DFT results

Nb5Mo4Fe (P4/mmm) by SevenNet-l3i5 (machine-learned potential) → C44 38.29 GPa, isotropic Poisson ratio (VRH) 0.408, polycrystalline longitudinal sound velocity 5.331 km/s, polycrystalline shear wave velocity 2.105 km/s, Debye temperature Θ_D from the average sound velocity 278.4 K
W2RuPt intermetallic (P4/mmm) by GGA-PBEsol → Fermi velocity averaged over the Fermi surface 6.299 10⁵ m/s, isotropic shear modulus μ (Hill approximation) 183.0 GPa, Young's modulus E in the Hill approximation 464.5 GPa, C11 478.0 GPa, C12 300.6 GPa, C13 227.2 GPa
titanium diselenide (R-3m) by rev-vdW-DF2 → N(E) within ~0.2 eV of E_F 0.317 states/eV per atom, Fermi velocity averaged over the Fermi surface 3.696 10⁵ m/s
Ta2Zn intermetallic (Fmmm), [010] axis strained by +2%, remaining dimensions unchanged by WC → N(E) within ~0.2 eV of E_F 0.808 states/eV per atom, Fermi velocity averaged over the Fermi surface 4.348 10⁵ m/s
Si3As4 (P-43m) by r²SCAN → computed electronic band gap 0.66 eV
Y2NbVO8 (I-4m2), +0.5% biaxial strain in the (110) plane by HSE → unit cell dimension a 7.174 Å, length of lattice vector c 6.493 Å, density 4.469 g/cm^3, ⟨d_NN⟩ 1.855 Å, minimum distance from Nb to its nearest neighbors 1.831 Å, distance from Nb to its farthest first-shell neighbor 1.831 Å
Ta2MnPt9 intermetallic (P4/mmm) by SevenNet-l3i5 (machine-learned potential) (remark: without LO-TO splitting) → ω_max(Γ) 229 cm^-1
calcium niobium sulfide (CaNb2S6) (C2/m) by GGA-PBEsol → computed electronic band gap 0.79 eV
Fe5Al3 intermetallic (Cmmm), [001] axis strained by +1.5%, remaining dimensions unchanged by HSE → computed electronic band gap 0.00 eV
indium gallium aluminum antimonide (In2GaAlSb4) (Amm2), biaxial ε_∥ = -0.5%, (001) plane by r²SCAN → strain energy per atom 0.386 meV/atom, mean in-plane normal stress in the tension-positive convention -0.381 GPa
CrAl12 intermetallic (Im-3) by SevenNet-l3i5 (machine-learned potential) → isotropic shear modulus μ (Hill approximation) 31.20 GPa, Young's modulus E in the Hill approximation 84.17 GPa, C11 130.4 GPa, C12 73.96 GPa, C44 33.38 GPa, isotropic Poisson ratio (VRH) 0.349
UCoGa5 intermetallic (P4/mmm), ε_[001] = +3%, uniaxial by r²SCAN (remark: without LO-TO splitting) → ω_max(Γ) 258 cm^-1
TiNi2Si3 (I4/mmm) by r²SCAN → ΔE_f -0.54 eV/atom
strontium yttrium potassium selenide (SrYKSe3) (Cmcm), lattice fixed to that of SrYAgSe3 by GGA-PBEsol → computed electronic band gap 0.73 eV
beryllium zinc selenide (BeZn6Se7) (R3m) by PET-OMat-S (machine-learned potential) (remark: without LO-TO splitting) → ω_max(Γ) 512 cm^-1
dihafnium nitride (I4_1/amd) by SCAN+rVV10 → N(E) within ~0.2 eV of E_F 0.416 states/eV per atom